Simulation summary

Task: estimate the HSE06 result for Ga2GeSe (P-4m2, No. 115).
Answer: calculated minimum direct energy gap 0.83 eV

Q: What does r2SCAN give for Th2Ti2Fe15 (R-3m)?
A: The density is 8.42 g/cm3, the formation energy ΔEcp relative to the most competing phases is 34 meV/atom, the E_coh is 4.84 eV per atom and the Fermi-level density of states is 0.70 per eV per atom.

Q: What does r2SCAN+D4 give for GeH3Br (P21/c, No. 14)?
A: The E_form is -0.13 eV per atom.

Task: estimate the r2SCAN result for In5IrLu (I4mm, No. 107) (spin-unpolarized).
Answer: atomic volume 22.9 A^3/atom

Task: estimate the r2SCAN result for full-Heusler BiAuSr2.
Answer: density 7.63 g/cm3, formation energy ΔEcp relative to the most competing phases 4 meV/atom and E_coh 3.30 eV per atom

Task: estimate the PBEsol+DMFT at 600 K with a fixed double counting result for Zn5PdNi2Co2 (P4/mmm, No. 123) (double counting: fixed, kelvin: 600).
Answer: magnetic-ion share of the DMFT DOS at the gap edge where that share is smaller (0 if gapless or if a wide band sets the gap) 0.0 %

Task: estimate the r2SCAN result for Pd2Ni3Th (Cmmm, No. 65).
Answer: density 11.10 g/cm3, formation energy ΔEcp relative to the most competing phases 89 meV/atom, E_coh 5.14 eV per atom and Fermi-level density of states 0.75 per eV per atom

Q: What does r2SCAN give for Cu3LaO4 (Pm-3n, No. 223)?
A: The maximum local moment m_max is 0.33 μB, the Js is 0.00 T, the magnitude of the spin polarisation P at the Fermi energy is 0.0 % and the energy of the lowest non-ferromagnetic order relative to the ferromagnetic state is -10 meV per magnetic atom.

Q: What does r2SCAN+rVV10 give for Rb2Sb3 (Fmmm, No. 69)?
A: The atomic volume is 41.5 A^3/atom.

Task: estimate the r2SCAN+D4 result for C2H11P2O2N (P1, No. 1).
Answer: magnetic moment 0.00 Bohr magnetons per atom

Q: What does HSE06+D3 give for NaOH·H2O (P21, No. 4)?
A: The E_form is -1.27 eV per atom.
Measurements on NaOH(H2O) (Pbca) find a formation enthalpy of -732.7 kJ/mol (298 K).

Q: What does PBE give for ULaN2 (R-3m, No. 166)?
A: The density is 10.46 g/cm3, the formation energy ΔEcp relative to the most competing phases is -47 meV/atom, the E_coh is 6.61 eV per atom and the Fermi-level density of states is 1.38 per eV per atom.

Q: What does r2SCAN+rVV10 give for Hg2IBr (I4mm, No. 107)?
A: The atomic volume is 32.6 A^3/atom.

Q: What does r2SCANh give for KCuO2 (Cmcm)?
A: The calculated band gap is 2.39 eV.

Q: What does r2SCAN+D4 give for Cd3La2O2Br8 (P-3m1, No. 164)?
A: The density is 5.17 g/cm3 and the formation energy ΔEcp relative to the most competing phases is 47 meV/atom.

Q: What does r2SCAN+rVV10 give for Cs4BaBr6 (R-3c)?
A: The magnetic moment is 0.00 Bohr magnetons per atom.